| formula | space group | functional | maximum local magnetic moment [μ_B] | magnetization [T] | energetic preference for ferromagnetism over the lowest-lying alternative ordering [meV per magnetic atom] |
|---|---|---|---|---|---|
| Gd8PbO13 | #166 | r²SCAN | 6.84 | 0.00 | -5 |